Computed values

Crystal, Symmetry, Functional, Result
Mn4(PO4)3, Cc, r²SCAN+U, dNN(P–O) 1.50 angstrom; dNN(Mn–O) 1.87 angstrom
ErCoSi, Pnma, r2SCAN, dNN(Co–Si) 2.38 angstrom; dNN(Er–Co) 2.80 angstrom